Calculations on a sheet of WSeS (+1.5% uniaxial strain along a shortest lattice vector) with LAK yield an electron band mass of 0.31 m_0. With revPBE, we obtain for InGa5N6 (space group No. 8) an electron band mass of 0.15 m_0. With GLLB-SC, we obtain for ordered Ge0.5Si0.5O2 (space group No. 5) (+4.5% uniaxial strain parallel to [001]) an electron band mass of 0.71 m_0. Calculations on TiSiC2 (space group No. 186) with PBE yield an electron band mass of 0.38 m_0. With PBEsol, we obtain for TiRuTe (space group No. 216) (+4.5% biaxial strain in (111), no Poisson relaxation) (remark: doubtful) an electron band mass of 0.36 m_0. With r2SCAN, we obtain for α-elemental boron (-2.4% biaxial strain in (10-10), no Poisson relaxation) (remark: doubtful) an electron band mass of 1.60 m_0. Experimentally, unstrained B (β-rhombohedral, R-3m) has an electron mass of 4.5 m_e. With PBE+D3(BJ), we obtain for In9Al2GaTe3Se9 (space group No. 157) an electron band mass of 0.09 m_0. With r2SCAN, we obtain for Cd4SeTe3 (space group Cm) (+2.4% biaxial strain in the (100) plane, other dimensions held) an electron band mass of 0.09 m_0.